First-principles data

Sc substituting for Hf adjacent to a vacant O site (Sc(Hf)–Va(O)) in monoclinic hafnium(IV) oxide (#14) (O site surrounded by 3 Hf atoms averaging 2.08 Å away, m_tot(q = +1) = 0 μB, m_tot(q = 0) = 1 μB, q = 0 not in its ground-state configuration) was studied in HISS (remark: the host also self-traps holes; such barriers missed their lab check, and real ones can be far lower), where its height of the crossing point above the initial-state minimum in the configuration coordinate diagram, hole capture at q = 0 equals 2.46 eV and its activation barrier for capture of a hole at charge 0, Marcus model equals 2.06 eV.